Computed values

Within DFT (PBEsol), the band of the scissor of SiH2 bonded to two Si (one mode per cell) at the reacting site before the step SiH2* → Si* + H2(g) (bridging the two atoms of one dimer (Si and Si)) on otherwise clean Si(001)-2×1 (2.4 nm² cell) (remark: not checked against measurements; rough, from few k-points) is found to have an integrated IR absorption intensity per cell, summed over both in-plane polarisations of 1.5 km/mol.

Within rev-vdW-DF2, the band of the antisymmetric deformation of CH3 bonded to C (12 modes per cell) at the reacting site after the step O-H* + Mo(NtBu)2(NMe2)2 → O-Mo(NtBu)2(NMe2)* + HNMe2 on low-cristobalite SiO2(101) (single-silanol coverage: 4.9 nm⁻²) (1.6 nm² cell) (remark: not checked against measurements; the product may have lower forms) is found to have an IR band intensity per simulation cell (electric field along the surface normal) of 14 km/mol.